## Mg9CdAu6 in P-6, close pair
HSE06 results
remark: doubtful: it includes the strain energy of another functional's geometry
defect–defect interaction energy (negative if attractive): 0.081 eV